The etch step (*Si)2(*SiH)SiF + HF(g) + H2O(g) → (*Si)2SiF2 + *SiH2 + H2O(g) (HF breaking the Si-Si dimer bond, with H2O as the proton's relay; biaxially strained by -2%) on Si(100)-(2×1), with one H on each dimer atom (1.14 nm² cell) was studied in transition-state theory on RPBE//r2SCAN+rVV10 (remark: r2SCAN+rVV10 missed its lab check on barriers), where its log10(k/s⁻¹) for barrier crossing from the adsorbed state at 25 °C equals -13.2 and its log10(k/s⁻¹) for barrier crossing from the adsorbed state at 250 °C equals -2.8.
Within transition-state theory on r2SCAN+rVV10, the reaction Si2H5* → SiH* + SiH4(g) (elimination from an adsorbed fragment; the group's SiH3 leaves with one of its own H atoms) at the two atoms of one dimer (Ge-Si2H5 and Ge-H) on otherwise H-covered Ge(001)-2×1 (2.56 nm² cell) (remark: not checked against measurements; the products lie above the transition state) is found to have a log10 k (s⁻¹) for barrier crossing from the initial state of the path, 300 °C of -2.8, a log10 k (s⁻¹) for barrier crossing from the initial state of the path, 400 °C of -0.4 and a log10 k (s⁻¹) for barrier crossing from the initial state of the path, 500 °C of 1.4.